Calculated properties

| Formula | Case | Theory | Remark | Result |
|---|---|---|---|---|
| elementary step HCHO* → HCO* + H* on CH2CHCH2-covered Ru(0001) with 2.9 preadsorbed CH2CHCH2 per nm² | 1.02 nm² cell | optB88-vdW//rev-vdW-DF2 | not checked against measurements; an adsorbed state may be short-lived | reaction energy E_rxn, non-interacting separate adsorbates -0.34 eV |
| non-crystalline SrTiO3 | reaction Ti-O + NH3 → Ti-NH2 + H-O of one molecule with one Ti-O bond, at one 1.83 Å bond picked as typical, with the attacked Ti bonded to 5 O, and the leaving O to 2 Ti and 2 Sr at angles of 90°, 94° and 129° to the bond | r2SCAN on r2SCAN+rVV10 geometries | the same calculation in r2SCAN+rVV10 missed its lab check on reaction energies; a learned potential made the glass; other bonds change too; the search is unsure in glasses with a metal; the attacked bond doesn't fully break | reaction energy ΔE referenced to the isolated molecule and the bare glass, negative if favorable 1.34 eV |
| H/Ge(001)-(2×1), H-covered everywhere but the reaction site | reaction F* + H* → HF(g) (recombinative desorption) at neighbouring atoms of two dimers in one row (Ge-F and Sn-H), 2.56 nm² cell | r2SCAN+rVV10 | not checked against measurements | energy change of reaction, final state = separated products 1.62 eV; ΔEr to the adsorbed product state, prior to desorption 1.26 eV; desorption energy of the volatile product 0.36 eV |
| the reaction CCH2CHCCCHCHC* → CCH2CHCC* + CHCHC* on Ir(100) | - | optB88-vdW//rev-vdW-DF2 | not checked against measurements | reaction energy E_rxn, non-interacting separate adsorbates 0.35 eV |
| the reaction HI* → H* + I* on Si-terminated PtSi(011) (axes b < a < c) precovered with 6.3 I per nm² | 1.58 nm² cell | r2SCAN+rVV10//rev-vdW-DF2 | not checked against measurements; the surface itself rearranges | reaction energy E_rxn, non-interacting separate adsorbates 0.01 eV |
| dissociation of adsorbed ZrF3 into ZrF2* and F* on Al-terminated ZrAl3(110) (D0₂₃ structure) | - | RPBE//rev-vdW-DF2 | this method puts whole depositions too far uphill | reaction energy E_rxn, non-interacting separate adsorbates -0.06 eV |
| conversion of adsorbed cod and O into adsorbed cyclo[CH2CH2CHCHCH2CHCHCH] and OH on Rh(100) | cod: 1,5-cyclooctadiene | r2SCAN+rVV10//rev-vdW-DF2 | not checked against measurements | reaction energy E_rxn, non-interacting separate adsorbates -0.62 eV |
| reaction SiCl* → Cl* + Si* on Ru/Si-terminated CsCl-type RuSi(110) precovered with 14.4 Si per nm² | 0.97 nm² cell | RPBE//rev-vdW-DF2 | not checked against measurements; the surface itself rearranges; an adsorbed state may be short-lived | reaction energy E_rxn, non-interacting separate adsorbates -0.01 eV |
| Zn(acac)* → Zn* + acac* on the Pt(111) surface | acac: acetylacetonate | rev-vdW-DF2 | this method puts whole depositions too far uphill | reaction energy E_rxn, non-interacting separate adsorbates 0.77 eV |
| fluorinated (110)-oriented rutile SnO2 with a surface fluorine concentration of 9.3 atoms nm⁻² | ligand transfer F* + Sn(acac)2 → acac* + SnF(acac), which hands acac to a top Sn atom (originally bonded to 5 O and 1 F), 1.29 nm² cell | rev-vdW-DF2//r2SCAN+rVV10 | not checked against measurements; sensitive to the slab's thickness | E_rxn, isolated reactants to isolated products -0.10 eV; E(adsorbed products) − E(separated reactants) -0.96 eV; energy to desorb the gaseous product 0.86 eV |
| fluorinated rutile TiO2(110), with 5.2 terminal F and 5.2 bridging F per nm² | etch step *TiF2 + *O + HF(g) + H2O(g) → *TiF2-F + *O-H + H2O(g) (HF splitting its H-F bond over TiF2 and O, with H2O as the proton's relay), at a site where one Ti atom starts bonded to O at 1.86, O at 1.90, O at 1.90, O at 2.02, F at 1.97, F at 1.97 Å, 1.15 nm² cell | ωB97M-V//r2SCAN+rVV10 | not checked against measurements; an adsorbed atom ends beneath the surface; other bonds change too; sensitive to the slab's thickness; the surface is metastable, as it has a lower form | ΔE_rxn (separated reactants → separated products, most favourable site found) -1.05 eV |
| reaction Al(CH3CH(CH2)CH3)2(iPr-amd)* → Al(CH3CH(CH2)CH3)(iPr-amd)* + CH3CH(CH2)CH3* on Al/Cu-terminated η2-CuAl(001) (axes b < c < a) | iPr-amd: N,N'-diisopropylacetamidinate | r2SCAN+rVV10//rev-vdW-DF2 | this method puts whole depositions too far uphill | reaction energy E_rxn, non-interacting separate adsorbates -1.13 eV |
| α-quartz SiO2(10-10) at 7.6 vicinal silanol groups/nm² | etch step (*O)SiF3 + HF(g) + NH3(g) → *OH + NH3(g) + SiF4(g) (HF breaking the last Si-O back bond, with NH3 as the proton's relay; once the site has reacted with 2 HF), 1.31 nm² cell | HSE06-D3(BJ)//r2SCAN+rVV10 | not checked against measurements | E(separated products) − E(separated reactants) -0.07 eV; reaction energy ΔE at the most favourable site found (isolated reactants to isolated products) -0.24 eV; final-state energy relative to the separated reactants (products still adsorbed) -1.12 eV |
| elementary step Ni(CH2CHCH2)* + * → Ni(CH2CHCH)* + H* on Ni2Al3(10-11) with Al termination | - | optB88-vdW//rev-vdW-DF2 | this method puts whole depositions too far uphill | reaction energy E_rxn, non-interacting separate adsorbates -0.06 eV |
| reaction Mo((CH3)3CNH)((CH3)3CN)(NH)* → Mo((CH3)3CNH)((CH3)3CN)N* + H* on Mo/N-terminated β-Mo2N(001) | - | r2SCAN+rVV10//rev-vdW-DF2 | this method puts whole depositions too far uphill | reaction energy E_rxn, non-interacting separate adsorbates -0.15 eV |
| amorphous HfO2 with 6.7 OH per nm² | reaction O-H* + TaCl5 → O-TaCl4* + HCl (first ligand exchange), 1.19 nm² cell | RPBE//r2SCAN+rVV10 | not checked against measurements; one patch of a glass that a learned potential made | energy of reaction between isolated reactants and isolated products -0.79 eV; reaction energy ΔE, separated reactants → separated products, at the most favorable site found -0.75 eV; reaction energy excluding product desorption (separated reactants to adsorbed products) -0.58 eV; desorption energy of the volatile product -0.21 eV |